Formula  Space group  Method  Calculated smallest valence-to-conduction band separation at the same k-point [eV]
ScHgF3  Pm-3m  DFT-HSE06  2.87
Zn2SrAs2  P-3m1  DFT-HSE06  1.15